Simulation summary

r2SCAN+rVV10 predicts that CdZnTe2 (P-4m2) has a density of 5.76 g/cm^3, an energy above the convex hull of competing phases of 12 meV atom⁻¹ and a cohesive energy of 2.52 eV per atom.
r2SCAN predicts that calcite-type BGaO3 has a density of 4.98 g/cm^3, an energy above the convex hull of competing phases of -28 meV atom⁻¹ and a cohesive energy of 5.85 eV per atom.
r2SCAN gives YSn2TaO6 (Fm-3m) a density of 6.89 g/cm^3, an energy above the convex hull of competing phases of 372 meV atom⁻¹ and a cohesive energy of 5.89 eV per atom.
r2SCAN+rVV10 gives Sn(NH3)Br2 (Cm) a density of 3.77 g/cm^3, an energy above the convex hull of competing phases of 11 meV atom⁻¹ and a cohesive energy of 3.23 eV per atom.
In experiments on PbS2Sn (teallite, Pnma), the density is 6.36 g/cm³ (measured on mineral). r2SCAN+rVV10 gives PbS2Sn (Pmc21) a density of 6.42 g/cm^3, an energy above the convex hull of competing phases of -2 meV atom⁻¹ and a cohesive energy of 3.78 eV per atom.
When InI (Cmcm) is measured, the density is 5.32 g/cm³ (orthorhombic, 298 K). rev-vdW-DF2 predicts that InI (Cmcm) has a density of 5.43 g/cm^3 and an energy above the convex hull of competing phases of -90 meV atom⁻¹.
r2SCAN+rVV10 predicts that GeIrSe (P21/c) has a density of 10.61 g/cm^3, an energy above the convex hull of competing phases of -48 meV atom⁻¹ and a cohesive energy of 5.29 eV per atom.
r2SCAN+rVV10 predicts that AsCdK (P4/nmm) has a density of 4.65 g/cm^3, an energy above the convex hull of competing phases of -116 meV atom⁻¹ and a cohesive energy of 2.33 eV per atom.
r2SCAN gives LaNi2Pt3 (P6/mmm) a density of 13.84 g/cm^3, an energy above the convex hull of competing phases of -15 meV atom⁻¹, a cohesive energy of 5.76 eV per atom and a DOS at the Fermi level of 0.76 per eV per atom.
PBEsol gives NOP (P-62c) a density of 2.29 g/cm^3.
r2SCAN predicts that CaSrTl14 (P4mm) has a density of 10.50 g/cm^3, an energy above the convex hull of competing phases of 18 meV atom⁻¹, a cohesive energy of 2.20 eV per atom and a DOS at the Fermi level of 0.47 per eV per atom.
PBEsol predicts that YPdBe3 (I4mm) has a density of 5.32 g/cm^3 and a DOS at the Fermi level of 0.47 per eV per atom.
r2SCAN+rVV10 gives IrBeB (P4/nmm) a density of 12.30 g/cm^3, a cohesive energy of 6.35 eV per atom and a DOS at the Fermi level of 0.019 per eV per atom.
Experimentally, Al2O3 (corundum, R-3c) has a density of 3.9 g/cm³ (sapphire). Experimentally, Al2O3 (phase not stated) has a cohesive energy of 3076 kJ/mol, or 6.3761 eV per atom (298 K, standard enthalpy of atomisation). r2SCAN gives Rh2O3(II)-type Al2O3 a density of 4.07 g/cm^3, an energy above the convex hull of competing phases of 101 meV atom⁻¹ and a cohesive energy of 6.35 eV per atom.
r2SCAN+rVV10 gives Bi2ClCsF6 (Cmcm) a density of 6.38 g/cm^3, an energy above the convex hull of competing phases of 47 meV atom⁻¹ and a cohesive energy of 3.81 eV per atom.
r2SCAN gives Pt6ScV (Fm-3m) a density of 17.24 g/cm^3, an energy above the convex hull of competing phases of 8 meV atom⁻¹, a cohesive energy of 6.16 eV per atom and a DOS at the Fermi level of 0.83 per eV per atom.